crystal, symmetry, system, method, remark, result
titanite-type CaAlSiO4F, -, -, optB86b-vdW, -, hole mass (harmonic mean over directions) 2.949 m_e
HfTi5N5, C2/m, "substitutional zirconium on the titanium site (site 1 of 3), Zr doping level: 20%", PBEsol+DMFT, -, largest lasting moment of a d shell in the paramagnet 0.110 μB; largest instantaneous moment of a d shell 1.474 μB
BaPt4Ge12, Im-3, "substitutional aluminum on the germanium site, Al doping level: 8.33%", r2SCAN-L, -, density of states within about 0.4 eV of the Fermi level 0.458 states/eV per atom
Ru4FeAl5, P4/mmm, -, GGA-PBEsol, -, bulk modulus 207 GPa
LaScNi2Sn2, P-3m1, "(10-10) facet, d_slab = 11.5 Å", r2SCAN+SOC, -, work function 4.61 eV
CaZn2Al2, P4/nmm, "(110) surface, 4.1 Å film", PET-OMat-S (machine-learned potential), -, surface energy 0.86 J/m²
Ba2Pt, R-3m, "(11-20) surface, 6.8 Å film", GGA-PBEsol, -, density of states within about 0.2 eV of the Fermi level 0.677 states/eV per atom
NbWTe4, Cm, "two-dimensional (2D) nanosheet, 1L nanosheet", r2SCAN+rVV10, -, energy of formation -0.21 eV per atom
KNa2P, Pmmn, -, HSE12, doubtful, hole mass (harmonic mean over directions) 1.139 m_e
HfTiAg2, P4mm, "substitutional molybdenum on the hafnium site, 1/8 substitution", r²SCAN, -, substitution energy 1.36 eV
SnSi11, P31m, "neutral silicon vacancy (site 5 of 5), 36-atom supercell, Si-rich conditions", AM05, doubtful: it includes the strain energy of another functional's geometry, defect formation energy 3.32 eV
HfVS2Se2, Cm, "two-dimensional (2D) nanosheet, number of layers: 2", HSEsol, doubtful, work function 6.25 eV
Y5Ag, P4/mmm, -, r²SCAN, -, energy of formation -0.07 eV per atom
Ti5S4, I4/m, -, GGA-PBEsol, -, density of states within about 0.4 eV of the Fermi level 0.730 states/eV per atom
SrAgAl2Si, Imm2, "(010) facet, d_slab = 8.8 Å", PET-MAD-S 1.6 (machine-learned potential), -, surface energy 0.96 J/m²
lanthanum yttrium sulfide, P21/m, "(001) facet, d_slab = 15.6 Å", r²SCAN, -, surface energy 0.67 J/m²
stannite Cu2ZnSiTe4, I-42m, "As substituting for Si, 1 in 4", SG4, -, calculated gap between filled and empty levels 0.000 eV
RbKSb2S4, C2, -, r²SCAN, -, energy of formation -0.88 eV per atom
CdHgMg4S4Se2, Pm, -, AK13, -, mean electronic relative permittivity 4.198; long-wavelength refractive index (mean over directions) 2.049
TaNi7As2, I4/mmm, "(100) facet, d_slab = 3.7 Å", HSE, doubtful: it includes the strain energy of another functional's geometry, surface energy 1.62 J/m²
Mn2CoSn, F-43m, "(110) facet, d_slab = 8.4 Å", SevenNet-l3i5 (machine-learned potential), -, surface energy 0.95 J/m²
Mg4La2IrRh, Amm2, "(010) facet, d_slab = 8.3 Å", r²SCAN, -, work function 3.24 eV
CoAl5, I4/mcm, "neutral aluminum-on-cobalt antisite defect, supercell size: 24 atoms", r²SCAN, -, density of states within about 0.4 eV of the Fermi level 0.330 states/eV per atom
CaYCu2Ge2, P-3m1, "(11-20) facet, d_slab = 8.4 Å", PET-OMAD-S (machine-learned potential), -, surface energy 1.28 J/m²